| Formula | Symmetry | Functional | Remark | Result |
|---|---|---|---|---|
| Ga7P3As4 | R3m | DFT (r2SCAN) | - | volume 22 Å³ per atom |
| Mg2PbHg3Se3Te3 | Cm | HISS | - | theoretical band gap 1.5 eV |
| Ti2SiN | P63/mmc | PET-MAD-S 1.6 (machine-learned potential) | - | bulk modulus 168 GPa |
| CsNaLa2O4 | P-6m2 | DFT-LDA | doubtful: it includes the strain energy of another functional's geometry | formation energy -2.9 eV per atom |